First-principles data

## Mn2Rh2Sb [P-4m2]
DFT (r2SCAN) results
net magnetization: 1.0 μB/atom

## LiGeB6 [Cmce]
DFT (r2SCAN) results
bulk modulus: 161 GPa

## SrPt4P6 [C2/m]
DFT (r2SCAN) results
atomic volume: 18 Å^3/atom

## LiZn8GaSe9S [Pm], no spin
r2SCAN+rVV10 results
calculated density: 5.02 g/cm³
atomization energy per atom: 3.13 eV atom⁻¹